Simulation summary

## thermal PtSi ALD on PtSi(011) (Si termination, b < a < c) with PtF₆ as the precursor and SiH₄ followed by H₂ as co-reactants, doses: 10 Pa for 2 s then 100 Pa for 10 s then 100 Pa for 10 s, with 5 s purges
a mean-field microkinetic model on RPBE//rev-vdW-DF2 (worse than guessing on published processes) results
remark: this model missed its lab check; some by-products' volatility is assumed; saturation is unsure, as dense layers rebuild the surface; no growth of PtSi; that may be false, as this functional puts deposition too far uphill; not yet steady
net growth per cycle of platinum at a deposition temperature of 300 °C: 0.00 atoms/nm²
net growth per cycle of silicon at a deposition temperature of 300 °C: 0.00 atoms/nm²